Simulation summary

Task: estimate the HSEsol result for TiAg4(100) surface in I4/m, #87 (d_slab = 12.8 Å) (remark: doubtful: it includes the strain energy of another functional's geometry).
Answer: E_surf 1.8 J/m²

Task: estimate the rVV10 result for LiSrP(11-20) surface in P63/mmc, #194 (d_slab = 4.3 Å) (remark: doubtful: it includes the strain energy of another functional's geometry).
Answer: E_surf 0.8 J/m²

Task: estimate the r2SCAN+SOC result for RhCu5(10-10) surface in R32, #155 (d_slab = 6.4 Å) (remark: doubtful: it includes the strain energy of another functional's geometry).
Answer: E_surf 1.9 J/m²

Task: estimate the MS-B86bl result for In3Se2S2(001) surface in C2/m, #12 (d_slab = 13.3 Å) (remark: doubtful: it includes the strain energy of another functional's geometry).
Answer: E_surf 0.1 J/m²

Q: What does HSE12s give for La2CoPtGe4(110) surface in Amm2, #38 (d_slab = 6.1 Å) (remark: doubtful: it includes the strain energy of another functional's geometry)?
A: The E_surf is 1.2 J/m².

Task: estimate the r2SCAN+SOC result for Sc2Au4ZnGa(11-20) surface in R-3m, #166 (d_slab = 11.5 Å) (remark: doubtful: it includes the strain energy of another functional's geometry).
Answer: E_surf 1.0 J/m²

Task: estimate the PBEsol result for Ti4Pd(101) surface in I4/mmm, #139 (d_slab = 9.1 Å).
Answer: E_surf 2.1 J/m²

Q: What does r2SCAN give for the (100) surface of Pd8Cu2In in C2/m (6.6 Å film)?
A: The E_surf is 1.8 J/m².